r2SCAN+rVV10 run on hydroxylated monoclinic HfO2(001), with 7.6 bridging OH per nm², Ru atom (bonded to 4 O) of intact adsorbed RuO4, coverage 0.95 per nm² finished: shortest Ru-O bond distance = 1.68 Å, longest Ru–O bond length = 1.72 Å, height above the topmost non-hydrogen atom of the adsorbate-free surface = 2.2 Å